formula, symmetry, case, method, work function [eV]
hexagonal LaCo3Ga2, P6/mmm, "(10-10) surface plane, outermost layer a half-occupied layer of Co, subsurface 2 Ga", r2SCAN meta-GGA, 3.87